Computed values

formula	space group	case	functional	result
Ta5Ge3B	P6_3/mcm	(10-10) facet	RPBE	adsorption energy of H by RPBE -0.857 eV; adsorption energy of CO by RPBE -1.47 eV; adsorption energy of H less that of CO by RPBE 0.61 eV
Zr16PtAs15	Im-3m	-	r2SCAN meta-GGA	volume 20.4 Å³ per atom
AgCuGa2O4	P-6m2	F at an interstitial site	the study of a defect in DD-RSH-CAM (with r2SCAN's lattice and size correction)	defect's donor level by DD-RSH-CAM, below the conduction-band bottom 0.10 eV; defect's deepest level by DD-RSH-CAM, from the nearer band edge 0.10 eV
Cu2CdGeTe4	Pmn2_1	-	r2SCAN+rVV10	bulk modulus 54 GPa
KAc5Se8	I-4	-	r2SCAN+rVV10	formation energy -2.33 eV per atom
Sc3MgAl	Cmcm	-	r2SCAN+rVV10	magnetic moment 0.20 μB per atom
TlSmTe2	R-3m	-	r2SCAN+rVV10	volume 35.1 Å³ per atom
Fe5AlSi4	C2/m	-	r2SCAN meta-GGA	density 6.74 g/cm³; energy above competing phases -1 meV/atom; cohesive energy 4.86 eV/atom; states at Fermi level 0.17 per eV per atom